Computed values

Sn2AlNi9 (#139), I4/mmm order with 56% unlike pairs | r²SCAN (remark: doubtful: the cells may be in different spin or electronic states, so their differences needn't come from the stated change) | energy relative to the P4/mmm ordering -0.005 meV atom⁻¹